Computed values

crystal; space group; case; method; atomic volume [Å³ per atom]
hexagonal NaBrF2; P63/mmc, hexagonal; -1.5% uniaxial deformation along [0001]; GGA-PBEsol; 18.2
Sc2TiMgN; P4/mmm; -; GGA-PBEsol; 16.6